Simulation summary

Ir2BaBP (space group I4mm); linear response in PBEsol; λe-ph 0.22
PtGe2 (platinum digermanide) (space group Pnnm); DFT (r2SCAN); D_calc 10.64 g/cm^3; formation energy with respect to competing phases 16 meV/atom; cohesive energy 4.80 eV/atom; DOS(EF) 0.34 per eV per atom
KRh2B2 (space group I4/mmm); DFT (r2SCAN); ρ(300 K) for 8 nm × 8 nm wire from r2SCAN 22.2 μΩ cm
In3Ca4Ge4 (space group C2/m); DFT (r2SCAN); solar absorptance of a flat surface 46 %; plasmonic quality factor −ε1/ε2 at 300 nm 0.66; reflectance R at λ = 300 nm 59 %; T_vis (daylight, 10 nm thick film) 20 %; variation of reflectance R with polarisation at 300 nm 9 points
LuLiO2 (space group P-42_1m); DFT (r2SCAN); mean atomic volume 11.4 Å³ per atom
TiMgSb2O6 (space group R3m); r2SCAN, static, by perturbation theory; powder-averaged static SHG coefficient 7.72 pm/V; maximum static SHG coefficient for parallel polarizations 9.57 pm/V
RaPH (space group P4/nmm); DFT (r2SCAN); mean atomic volume 23.8 Å³ per atom
CsPb(CO3)F (cesium lead fluorocarbonate) (space group P-6m2); DFT (r2SCAN); total magnetic moment per atom 0.00 μB/atom
cubic ReO3 (space group Pm-3m); PBEsol, harmonic; lowest Γ-point optical phonon frequency (PBEsol, negative if imaginary) 367 cm-1; ω_max(Γ) (PBEsol, no NAC) 716 cm-1; minimum phonon wavenumber over wave vectors that double the unit cell (DFT-PBEsol, negative when imaginary) 63 cm-1; largest imaginary phonon frequency from PBEsol (shown as negative, 0 if none) 0 cm-1; maximum lattice vibrational frequency at the PBEsol level 1002 cm-1; mean vibrational frequency calculated with the PBEsol functional 419 cm-1
RbAsO2 (rubidium metaarsenite) (space group Pbcm); hybrid DFT (HSE06); calculated min. direct gap 5.14 eV
Cs3SbTe3 (space group R3m), temperature: 300; r2SCAN+rVV10; largest principal value of the r2SCAN BTE lattice thermal conductivity tensor at 300 K 0.60 W/m-K; worst-direction phonon thermal conductivity kph at 300 K (Boltzmann transport, r2SCAN) 0.29 W/m-K; r2SCAN Boltzmann-transport lattice thermal conductivity anisotropy (highest/lowest direction) at 300 K 2.06; direction-averaged phonon thermal conductivity of the isotopically pure crystal at 300 K from the Boltzmann transport equation with r2SCAN 0.40 W/m-K; average phonon broadening relative to mode frequency at 300 K from the BTE with the r2SCAN functional 4.1 %; phonon mean-free-path at a normalised accumulated thermal conductivity of 0.5 at 300 K (Peierls–Boltzmann equation, r²SCAN) 6.1 nm
PrH3 (space group I4/mmm); a constant relaxation time in r2SCAN with spin-orbit coupling; thermopower of the undoped material at 600 K -169 μV/K; constant-relaxation-time thermoelectric power for 10²⁰ electrons/cm³ at 600 K -212 μV/K; p-type Seebeck coefficient S (CRTA, p = 10²⁰ cm⁻³, T = 600 K) 203 μV/K
CsYC2O6 (space group R-3m); HSE06, of the electrons alone, at long wavelengths; optical birefringence 0.172; real part of the refractive index 1.576
YSeF (yttrium selenide fluoride) (space group Pmmn); r2SCAN+D4; lowest zone-center optical phonon frequency 71 cm-1; highest Γ-point phonon frequency including LO–TO splitting 447 cm-1
InTiO5P (space group Pna2_1); r2SCAN+rVV10; calculated Kane energy at the minimum direct band gap 0.01 eV
AlNaBrCl3 (space group Cm); r2SCAN, of the electrons alone, at long wavelengths; optical birefringence 0.034; real part of the refractive index 1.608
InBaGeH (space group P3m1); r2SCAN+rVV10; mean atomic volume 23.5 Å³ per atom
CaRbHF2 (space group P4/mmm); r2SCAN+rVV10; mean atomic volume 17.4 Å³ per atom
Pt2Li2H3 (space group Cmmm); DFT (r2SCAN); mean atomic volume 9.1 Å³ per atom
KGeI3 (space group Pna21); r2SCAN+rVV10; lowest zone-center optical phonon frequency 20 cm-1; highest Γ-point phonon frequency including LO–TO splitting 174 cm-1; mean polar phonon frequency 76 cm-1
ZnIn2S4 (space group P3m1); r2SCAN+rVV10; total magnetic moment per atom 0.00 μB/atom
BaSmO(BO3) (space group P-6m2); DFT (r2SCAN); mean atomic volume 14.9 Å³ per atom
NbTe2 (niobium(IV) telluride) (space group R-3m); r2SCAN+rVV10; solar absorptance of a flat surface 58 %; CIELAB a* − b* 1
WOSCl (space group C2/m); r2SCAN+rVV10; D_calc 5.82 g/cm^3; cohesive energy 5.36 eV/atom